Relaxed structures from a DFT study of the aqueous cleavage of the Ge-Ge bond of GeH2(OH)-GeH3 (a cluster model of germanium) by acid hydrolysis with H3O⁺; 3 further explicit waters

They can include metastable forms and fragments. Learned potentials proposed many of the starting structures.

The reactants' complex (2 Ge, 15 H and 5 O atoms, charge +1, singlet), relaxed in B3LYP-D4 in a continuum of water:
22
pbc="F F F"
O 0.414 -1.707 -0.834
Ge 1.435 -1.982 0.756
Ge 1.115 -0.018 2.162
O 0.123 2.397 -1.094
O 1.271 0.24 -2.22
O -1.978 1.378 0.42
O -2.053 -1.254 -0.351
H -0.59 -1.543 -0.665
H 0.826 -3.298 1.255
H 2.831 -2.177 0.15
H 1.486 1.239 1.359
H 2.029 -0.15 3.392
H -0.355 0.049 2.607
H 0.989 0.201 -3.148
H 0.754 2.787 -0.47
H -0.619 2.072 -0.532
H 0.757 -0.927 -1.425
H 0.85 1.061 -1.842
H -1.759 1.393 1.367
H -2.8 1.888 0.342
H -2.618 -1.349 -1.134
H -2.108 -0.299 -0.096

The products' complex (2 Ge, 15 H and 5 O atoms, charge +1, singlet), relaxed in B3LYP-D4 in a continuum of water:
22
pbc="F F F"
O 2.309 -0.406 -0.404
Ge 2.068 -1.208 1.206
Ge -1.109 -1.628 -1.668
O 0.369 -0.813 1.754
O 1.205 2.068 -0.603
O -2.854 1.376 0.27
O -0.466 1.572 1.246
H -3.277 2.233 0.096
H 2.179 -2.723 1.05
H 2.969 -0.445 2.166
H -2.114 -2.159 -2.705
H -1.541 -2.076 -0.26
H 0.291 -2.193 -1.974
H -1.065 -0.092 -1.726
H -0.175 0.623 1.494
H -0.289 -1.439 1.406
H 1.69 1.201 -0.585
H 1.864 2.743 -0.376
H -2.803 0.94 -0.596
H -1.405 1.516 0.852
H 1.966 -0.945 -1.137
H 0.186 1.857 0.494

The products' complex (2 Ge, 15 H and 5 O atoms, charge +1, singlet), relaxed in B3LYP-D4 in a continuum of water:
22
pbc="F F F"
O 0.034 -0.172 1.205
Ge -1.233 0.181 0.01
Ge -1.293 -3.537 1.638
O 2.139 -1.129 -0.245
O -0.362 3.889 0.169
O 1.728 0.964 -2.105
O -0.54 1.625 -1.012
H -0.287 -3.558 0.475
H -1.383 -0.896 -1.056
H -2.427 0.796 0.719
H -2.393 -2.501 1.342
H -1.931 -4.93 1.792
H -0.57 -3.157 2.941
H 2.132 -0.425 -0.928
H 0.828 -0.578 0.768
H 3.011 -1.066 0.175
H -1.2 4.379 0.128
H -0.175 3.791 1.117
H 2.393 1.674 -2.098
H 1.651 0.697 -3.037
H -0.467 2.53 -0.528
H 0.344 1.421 -1.472

An intermediate (2 Ge, 15 H and 5 O atoms, charge +1, singlet), relaxed in B3LYP-D4 in a continuum of water:
22
pbc="F F F"
O 0.41 0.528 -2.6
Ge -1.14 0.289 -1.098
Ge -0.44 -1.981 -0.558
O 1.555 0.731 1.574
O -2.619 0.35 0.487
O 2.54 0.405 -1.051
O -1.018 0.138 2.57
H 0.437 -0.189 -3.256
H -0.538 1.526 -0.437
H -2.225 0.528 -2.149
H 0.041 -2.668 -1.848
H -1.638 -2.748 0.028
H 0.705 -1.948 0.466
H -0.119 0.358 2.23
H 2.204 0.535 -0.133
H 1.702 1.666 1.792
H 2.175 0.251 2.148
H -3.241 -0.397 0.473
H 1.285 0.489 -2.102
H 3.2 1.103 -1.182
H -1.174 0.761 3.296
H -2.102 0.271 1.348
